With r²SCAN molecular dynamics, we obtain for one impact of a neutral 25 eV Ar atom on p(2×2)-reconstructed Si(100) (initially bare, buckled dimers) after an uptake of 8.5 F atoms nm⁻² (normal incidence, impact parameter 0.78 Å to F (1.4 Å above the top) and 0.24 Å to Si (0.1 Å below the top), slab at 0 K) (remark: one trajectory, not a mean) a maximum depth d_max of Ar below the topmost host atom (negative above it) of -0.89 Å, a minimum over time of the distance from the projectile to the nearest F atom of 1.62 Å, a minimum over time of the distance from the projectile to the nearest Si atom of 2.05 Å, a maximum recoil energy of any Si target atom of 5.82 eV and a maximum recoil energy of any F target atom of 12.70 eV.

Calculations on one impact of a neutral 50 eV Ar atom on a-Al₂O₃ with F (reconstructed) (impinging along the normal 0.1 Å from the top atom (F), path 0.07 Å from F raised 1.3 Å above the top and 0.98 Å from Al at the top, 0 K substrate) with r²SCAN molecular dynamics (remark: one trajectory, not a mean; a learned potential made the glass) yield a maximum depth d_max of Ar below the topmost host atom (negative above it) of 0.85 Å, a minimum over time of the distance from the projectile to the nearest Al atom of 2.41 Å, a minimum over time of the distance from the projectile to the nearest F atom of 1.30 Å, a minimum over time of the distance from the projectile to the nearest O atom of 2.31 Å, a maximum recoil energy of any Al target atom of 5.94 eV and a maximum recoil energy of any O target atom of 3.30 eV.